DFT results

- monoclinic V2O5 (vanadia) [P2_1/c], N replacing O (site 3 of 3), x_N = 5%: vdW-DF2 (remark: doubtful) calculated largest eigenvalue gap in the neighborhood of the Fermi level 0.873 eV [measured: undoped V2O5 (Pmmn): band gap 2.34 eV]
- tetragonal Cs5CuO2Te [P4/mmm], neutral missing O atom, 36-atom simulation cell: DD-r²SCANH (remark: doubtful) calculated largest eigenvalue gap in the neighborhood of the Fermi level 1.606 eV
- orthorhombic Cd2GeAs4 [Pnma], Al replacing Cd, 1 in every 8 substituted: hybrid DFT (HSE06) calculated largest eigenvalue gap in the neighborhood of the Fermi level 0.699 eV, calculated energy gap between occupied and unoccupied states 0.000 eV
- A-gadolinium(III) oxide, Sr replacing Gd, 1 in every 12 substituted: B1WC calculated largest eigenvalue gap in the neighborhood of the Fermi level 4.688 eV, net spin magnetic moment per cell 76 μB, largest local magnetic moment (spin contribution) 6.829 μB [measured: undoped Gd2O3 (bixbyite, Ia-3): band gap 5.3 eV]
- triclinic Bi4Ta2O11 [P-1], Zr replacing Ta (site 1 of 2), 1 in every 4 substituted: hybrid DFT (HSE06) calculated largest eigenvalue gap in the neighborhood of the Fermi level 2.656 eV, calculated energy gap between occupied and unoccupied states 0.889 eV, net spin magnetic moment per cell 1 μB, largest local magnetic moment (spin contribution) 0.194 μB
- AgCuInGaSe4 [I-4], Cd substituting for Cu, 1 in 4: DFT (r2SCAN) calculated largest eigenvalue gap in the neighborhood of the Fermi level 0.212 eV, calculated energy gap between occupied and unoccupied states 0.000 eV
- tetragonal Ag4Cl3Br [I-42m], Te replacing Cl (site 2 of 2), 1 in every 12 substituted: hybrid DFT (HSE06) calculated largest eigenvalue gap in the neighborhood of the Fermi level 1.591 eV, calculated energy gap between occupied and unoccupied states 0.000 eV, largest local magnetic moment (spin contribution) 0.343 μB
- ferroelectric LiTaO3 [R3c], Cd substituting for Li, 1 in 8: hybrid DFT (HSE06) calculated largest eigenvalue gap in the neighborhood of the Fermi level 4.809 eV, calculated energy gap between occupied and unoccupied states 0.000 eV [measured: undoped LiTaO3 (R3c): band gap 4.7 eV]